Computed values

formula & symmetry & case & method & result \\
\hline
scandium aluminate perovskite & Pnma & missing oxygen atom (VO) & r2SCAN, against HSE06's band edges & thermal ionisation energy of the V_O donor to the conduction band 2.65 eV; min(ET − EV, EC − ET) for the deepest defect level 3.23 eV; acceptor ionization energy 5.85 eV \\
lithium hafnate & C2/c & missing oxygen atom (VO) & r2SCAN, against HSE06's band edges & thermal ionisation energy of the V_O donor to the conduction band 1.44 eV; acceptor ionization energy 5.87 eV \\
Hf3SnO8 & P-1 & missing oxygen atom (VO) & r2SCAN, against HSE06's band edges & thermal ionisation energy of the V_O donor to the conduction band 2.30 eV; min(ET − EV, EC − ET) for the deepest defect level 2.30 eV \\
CaYScO4 & Pnma & O vacancy & r2SCAN, against HSE06's band edges & thermal ionisation energy of the V_O donor to the conduction band 0.80 eV \\